the reaction Al(N(CH3)2)3* → Al(N(CH3)2)2* + N(CH3)2* on Al-terminated θ-CuAl2(001) precovered with 3.3 (Cp) per nm², 1.83 nm² cell
functional: rev-vdW-DF2
remark: the surface itself rearranges; the layer rearranges into a higher form than its reference, and a lower one may exist; the search may have missed a lower arrangement of the layer
length of the breaking Al-N bond in the transition state: 2.88 angstrom
magnitude of the imaginary vibrational wavenumber at the saddle point, slab kept rigid: 118 cm^-1
net Bader charge on the adsorbate in the activated complex: -0.03 e
ZPE correction to the forward barrier: 0.04 eV